Simulation summary

[DD-PBE0 on HSE06 geometries] InGaZnO4 in P2/m, N on O's site next to Zn on Ga's site, Ga and Zn ordered in rows, charge +1, spin 1/2, on the O site with 2 Ga and 2 Zn at a mean 1.99 Å, about Cs symmetry, nucleus: Zn with 4 O at 1.91 to 2.01 Å, part of the defect, 3.16 Å from the atom with the most spin (remark: this charge is never the stable one): quadrupole coupling eQVzz/h of ⁶⁷Zn = 10.3 MHz, net spin on the atom (in its Voronoi cell) = 0.000 electrons
[LAK + Boltzmann transport with a constant mean free path] La3V2N6 in I4/mmm, r2SCAN structure (remark: the same calculation in r2SCAN missed its lab check; so anisotropic that a polycrystal's value can lie far from the mean): ordinary weak-field Hall coefficient at 295 K (negative if electron-like) (field along a) = -19.9 ×10⁻¹⁰ m³/C, ordinary weak-field Hall coefficient at 295 K (negative if electron-like) (field along c) = -7.23 ×10⁻¹⁰ m³/C, ordinary weak-field Hall coefficient at 295 K (negative if electron-like) (averaged over directions) = -15.7 ×10⁻¹⁰ m³/C
[r2SCAN+rVV10] Cd-doped wurtzite ZnO with Cd on 25% of cation sites, fully relaxed, single Zn36Cd12O48 SQS, single domain (remark: not checked against measurements): elastic constant C11 = 187 GPa, elastic constant C12 = 126 GPa, elastic constant C13 = 113 GPa, elastic constant C33 = 184 GPa, elastic constant C44 = 30 GPa
[optB86b-vdW on r2SCAN geometries] niobium subnitride in P-31m, No. 162, Al solute, chemical-potential range limited by precipitation of the pure elements or by vacancies forming spontaneously, without other compounds as competing phases (remark: not checked against measurements): equilibrium activation energy of diffusion as an interstitial, from its most stable site (Nb-rich) = 5.24 eV, equilibrium activation energy of diffusion as an interstitial, from its most stable site (N-rich) = 6.81 eV